DFT results

At the HSE06 with spin–orbit coupling level, n-type carriers in MgO9Sb2Sr3 (P-3m1, trigonal) shows a thermoelectric power (TEP) at 600 K with doping of 1e+18 per cubic centimetre of -429 μV/K, a thermoelectric power (TEP) at 600 K with doping of 1e+19 per cubic centimetre of -236 μV/K and a thermoelectric power (TEP) at 600 K with doping of 1e+20 per cubic centimetre of -83 μV/K.
According to r²SCAN+rVV10, CuGa2Cl8 (P21/c) has a r.m.s. amplitude of vibration of copper parallel to the a axis at 298 K of 0.169 Å, a root-mean-square displacement of copper atoms along b at 298 K of 0.181 Å, a u_rms,∥c(Cu, 298 K) of 0.169 Å, a r.m.s. amplitude of vibration of gallium parallel to the a axis at 298 K of 0.168 Å, a root-mean-square displacement of gallium atoms along b at 298 K of 0.165 Å and a u_rms,∥c(Ga, 298 K) of 0.144 Å.
According to r²SCAN with spin–orbit coupling, n-type carriers in Ba3Bi2O6 (I4/mmm, tetragonal) (remark: The undoped crystal's own electrons and holes change the coefficient by 10 μV/K or more up to 10¹⁸ per cm³ at 600 K and up to 10¹⁹ at 900 K, and the second set's often at heavier doping and lower temperature too. Those values, of which some even have their sign reversed, hang on the gap, and on giving electrons and holes the same relaxation time. r2SCAN usually makes a gap too narrow. HSE06 gives these bands a gap of 1.01 eV) has a thermoelectric power (TEP) at 900 K with doping of 1e+18 per cubic centimetre of 100 μV/K, a thermoelectric power (TEP) at 900 K with doping of 1e+19 per cubic centimetre of -337 μV/K, a thermoelectric power (TEP) at 900 K with doping of 1e+20 per cubic centimetre of -304 μV/K and a thermoelectric power (TEP) at 900 K with doping of 1e+21 per cubic centimetre of -109 μV/K.
According to r²SCAN with spin–orbit coupling, hole transport in O14P2Sr2Te2Zn3 (P2_1/c, monoclinic) (remark: The holes are so heavy that they may hop rather than move in bands, which the calculation assumes) has a peak thermoelectric power factor per relaxation time at room temperature of 5.6 ×10¹⁰ W/(m K² s), a peak thermoelectric power factor per relaxation time at 600 K of 5.1 ×10¹⁰ W/(m K² s) and a peak thermoelectric power factor per relaxation time at 900 K of 5.0 ×10¹⁰ W/(m K² s).
At the r²SCAN with spin–orbit coupling level, n-type carriers in O8Sr6Ti (Fm-3m, cubic) shows a peak thermoelectric power factor per relaxation time at room temperature of 18 ×10¹⁰ W/(m K² s), a peak thermoelectric power factor per relaxation time at 600 K of 35 ×10¹⁰ W/(m K² s) and a peak thermoelectric power factor per relaxation time at 900 K of 39 ×10¹⁰ W/(m K² s).
According to DFT (r2SCAN), CdO4Zn3 (Pmn2_1, orthorhombic) (remark: signs depend on the cell's orientation) has a piezoelectric stress constant (e15) of 0.53 C/m2, a piezoelectric stress constant (e24) of 0.54 C/m2, a piezoelectric stress constant (e31) of 0.65 C/m2, a piezoelectric stress constant (e32) of 0.66 C/m2 and a piezoelectric stress constant (e33) of -1.35 C/m2.
At the r²SCAN+U+rVV10 and HSE06 level, F8FeSb2 (P-1, triclinic) shows a frequency of the highest polar LO mode of 602 cm-1.
At the DFT (r2SCAN) level, Ag2BeSe4Si (I-4, tetragonal) shows a largest linear electro-optic coefficient of 3.35 pm/V, a largest EO figure of merit n³r of 60.0 pm/V and a maximum electro-optic figure of merit n³r/ε (ε along the field) of 6.39 pm/V.